Simulation summary

Crystal & Case & Functional & Remark & Energy change on ligand uptake [eV] \\
\hline
α-AlF3(01-12) at its fivefold site & reaction AlCl* + F* + SiCl4(g) → AlCl2* + SiFCl3(g) at a top Al atom (originally bonded to 5 F), 1.92 nm² cell & ωB97M-V//r2SCAN+rVV10 & not checked against measurements; a state may be metastable & -0.05 \\
Cl-terminated (1̄11) surface of monoclinic HfO₂ with 9.2 Cl atoms per nm² & reaction Hf(dmae)* + Cl* + Hdmae(g) → Hf(dmae)2* + HCl(g) (dmae = 2-dimethylaminoethoxide) at a top Hf atom (originally bonded to 4 O and 3 Cl), A = 1.31 nm² per surface cell & rev-vdW-DF2//r2SCAN+rVV10 & not checked against measurements; includes the strain of a crowded layer; may include a rearrangement of the surface & -0.27 \\
fluorinated α-Al₂O₃(0001) with 15.3 F/nm² & reaction Al(HCOO)* + F* + HCOOH(g) → Al(HCOO)2* + HF(g) at a top Al atom (originally bonded to 3 O and 3 F), A = 1.37 nm² per surface cell & r2SCAN+rVV10 & not checked against measurements & 0.69 \\
(100) surface of β-ZrF₄ & reaction Zr* + F* + Ga(NMe2)3(g) → Zr(NMe2)* + GaF(NMe2)2(g) at a top Zr atom (originally bonded to 6 F), A = 1.54 nm² per surface cell & HSE06-D3(BJ)//r2SCAN+rVV10 & not checked against measurements & -0.12 \\